DFT results

Task: estimate the r2SCAN+rVV10 result for GaEt3 adsorbed on amorphous HfO2 with 6.7 F per nm² (coverage 0.84 per nm², intact) (remark: one small patch, and a learned potential made the glass; the surface is metastable, as it has a lower form).
Answer: shortest bond from adsorbate C to surface Hf 2.79 Å, shortest bond from adsorbate Ga to surface O 2.12 Å and largest change in Ga-C bond length on adsorption 0.081 Å